{"formula": "Ag1 F4 La1", "sg": "No. 123", "xc": "PET-OMAD-S (machine-learned potential)", "cell volume per atom [Å3/atom]": 15.7}
{"formula": "Ir2 Nb3 Ta3", "sg": "No. 155", "xc": "HSE06 hybrid DFT", "remark": "doubtful: it includes the strain energy of another functional's geometry", "formation energy [eV per atom]": -0.58}
{"formula": "Mo2 V1", "sg": "No. 139", "xc": "PET-OMat-S (machine-learned potential)", "cell volume per atom [Å3/atom]": 14.9}
{"formula": "Ba2Al3GaO8", "sg": "P1", "xc": "HSE06 hybrid DFT", "calculated band gap E_g [eV]": 5.64}
{"formula": "F4 K1 Y1", "sg": "No. 123", "xc": "TPSS", "m_e* [mₑ]": 0.75}
{"formula": "Co1 Cr1 Ta2", "sg": "No. 225", "xc": "HSE06 hybrid DFT", "calculated band gap E_g [eV]": 0.00}
{"formula": "Rh1 W4", "sg": "No. 87", "xc": "PET-OMAD-S (machine-learned potential)", "cell volume per atom [Å3/atom]": 15.4}
{"formula": "K1 Na1 O5 S2", "sg": "No. 11", "xc": "r2SCAN meta-GGA", "formation energy [eV per atom]": -1.64}